DFT results

| formula | symmetry | case | theory | remark | result | expt. |
|---|---|---|---|---|---|---|
| Al1 Cl6 Cs2 Rb1 | #225 | substitutional Sr on the Rb site, site fraction 1/4 | r²SCAN | - | calculated widest gap in the density of states around EF 5.122 eV; calculated energy of the lowest unoccupied state relative to the highest occupied state 0.000 eV | - |
| Ga4 Ge1 N6 Zn1 | #8 | substitutional B on the Ga site (site 1 of 2), site fraction 1/12 | DD-r²SCANH | - | calculated widest gap in the density of states around EF 3.095 eV; calculated energy of the lowest unoccupied state relative to the highest occupied state 3.095 eV | - |
| 3C-silicon carbide | - | - | LDA | - | calculated widest gap in the density of states around EF 1.309 eV; calculated energy of the lowest unoccupied state relative to the highest occupied state 1.309 eV | band gap 2.42 eV (cubic) |
| Mo3 S10 Ta2 | - | neutral Mo antisite on the Ta site (site 2 of 2) in a sheet, cell size N_atoms = 30 | HSE | - | calculated widest gap in the density of states around EF 1.212 eV; calculated energy of the lowest unoccupied state relative to the highest occupied state 0.000 eV | - |
| Al1 In1 N3 Sc1 | #10 | - | DD-RSH-CAM | - | calculated widest gap in the density of states around EF 2.526 eV; calculated energy of the lowest unoccupied state relative to the highest occupied state 2.526 eV | - |
| FrAuSe | Cmcm | neutral Au vacancy, 24-atom cell | TASK | doubtful: the moment doesn't fit the electron count, so bands are partly filled on this k-mesh | calculated widest gap in the density of states around EF 3.074 eV; calculated energy of the lowest unoccupied state relative to the highest occupied state 0.000 eV | - |
| NaHS (sodium hydrosulfide) | #160 | substitutional Te on the S site, site fraction 1/12 | revTPSS | - | calculated widest gap in the density of states around EF 3.198 eV; calculated energy of the lowest unoccupied state relative to the highest occupied state 3.198 eV | - |
| chalcopyrite ZnSnP2 | I-42d | Cr substituting for Sn, 1 in 8 | HSE | - | calculated widest gap in the density of states around EF 0.720 eV; calculated energy of the lowest unoccupied state relative to the highest occupied state 0.720 eV; cell spin magnetic moment 2 μB; largest on-site spin moment 2.758 μB | ZnSnP2 (chalcopyrite, I-42d): band gap 1.45 eV (300 K, direct, undoped) |